{"compound": "Ti3Se2Te4", "space_group": "P-3m1", "method": "rVV10", "density of states within about 0.2 eV of the Fermi level [states/eV per atom]": 0.506, "shear modulus (Hill average) [GPa]": 20.73, "Young's modulus (Hill average) [GPa]": 52.11, "elastic constant C11 [GPa]": 85.07, "elastic constant C12 [GPa]": 23.24, "elastic constant C13 [GPa]": 18.77}
{"compound": "Ta5Re", "space_group": "P4/mmm", "method": "MS-PBEl", "density of states within about 0.2 eV of the Fermi level [states/eV per atom]": 0.815}
{"compound": "V4CrNi", "space_group": "P4/mmm", "method": "r2SCAN+rVV10", "density of states within about 0.2 eV of the Fermi level [states/eV per atom]": 1.174}
{"compound": "Sc2IrZn", "space_group": "Fm-3m", "method": "HISS", "density of states within about 0.2 eV of the Fermi level [states/eV per atom]": 0.408, "mean Fermi velocity [10⁵ m/s]": 6.467}
{"compound": "EuGe2-type BaSi2", "system": "-1.2% uniaxial strain along [0001]", "method": "HSE06", "density of states within about 0.2 eV of the Fermi level [states/eV per atom]": 0.213, "mean Fermi velocity [10⁵ m/s]": 6.102, "energy relative to the unstrained cell [meV/atom]": 0.936, "uniaxial stress, positive in tension [GPa]": -0.963}
{"compound": "TiTaGe", "space_group": "P4/nmm", "method": "PBEsol", "density of states within about 0.2 eV of the Fermi level [states/eV per atom]": 0.551, "shear modulus (Hill average) [GPa]": 72.39, "Young's modulus (Hill average) [GPa]": 191.5, "elastic constant C11 [GPa]": 239.9, "elastic constant C12 [GPa]": 180.2, "elastic constant C13 [GPa]": 109.2}
{"compound": "InGa4PBi4", "space_group": "R3m", "system": "on the lattice of InGa4PSb4", "method": "optB88-vdW", "density of states within about 0.2 eV of the Fermi level [states/eV per atom]": 0.124}
{"compound": "MoPd2", "space_group": "Immm", "system": "on the lattice of TiPd2", "method": "LDA", "density of states within about 0.2 eV of the Fermi level [states/eV per atom]": 0.751, "mean Fermi velocity [10⁵ m/s]": 3.412}
{"compound": "Sn2Ge5Pb", "space_group": "R3m", "method": "optB88-vdW", "density of states within about 0.2 eV of the Fermi level [states/eV per atom]": 0.175}
{"compound": "SnP", "space_group": "I4mm", "method": "LDA", "density of states within about 0.2 eV of the Fermi level [states/eV per atom]": 0.242, "mean Fermi velocity [10⁵ m/s]": 13.84}
{"compound": "VS2", "space_group": "R-3m", "system": "on the lattice of NbS2", "method": "rMS-RPBEl", "density of states within about 0.2 eV of the Fermi level [states/eV per atom]": 0.380, "mean Fermi velocity [10⁵ m/s]": 1.238, "spin polarisation near the Fermi level [%]": 98.14, "largest spin moment on one atom [μB]": 1.220}
{"compound": "LaCuP2", "space_group": "I-4m2", "method": "PBEsol", "density of states within about 0.2 eV of the Fermi level [states/eV per atom]": 0.219, "mean Fermi velocity [10⁵ m/s]": 5.043, "shear modulus (Hill average) [GPa]": 68.31, "Young's modulus (Hill average) [GPa]": 167.4, "elastic constant C11 [GPa]": 184.0, "elastic constant C12 [GPa]": 82.53}
{"compound": "TiNbP2", "space_group": "P-3m1", "method": "MS2", "density of states within about 0.2 eV of the Fermi level [states/eV per atom]": 0.737, "mean Fermi velocity [10⁵ m/s]": 3.095}
{"compound": "Ca2PtPd", "space_group": "Fm-3m", "method": "HSE06", "density of states within about 0.2 eV of the Fermi level [states/eV per atom]": 0.232, "mean Fermi velocity [10⁵ m/s]": 6.987}
{"compound": "ReCoGe", "space_group": "P63/mmc", "method": "HISS", "density of states within about 0.2 eV of the Fermi level [states/eV per atom]": 0.875}
{"compound": "WTaRu6", "space_group": "P-6m2", "method": "HSE06", "density of states within about 0.2 eV of the Fermi level [states/eV per atom]": 0.923}